When the reaction [C2H3O2]* + MoOCl4 → Cl* + [C2H3O2]MoOCl3 at a full inhibitor layer of acetic acid (bound by AcOH + OH* → C2H3O2* + H2O; 3.4 per nm²) on amorphous SiO2 surface bearing 4.1 OH groups per nm² (1.45 nm² cell, gas at 10 Pa) is calculated with transition-state theory on optB88-vdW//r²SCAN+rVV10 (remark: not checked against measurements; one patch of a glass that a learned potential made; the slab has a lower form; with estimated vibrations), the log10 of the rate constant of desorption of the gaseous product in s⁻¹ (400 °C) is 13.1.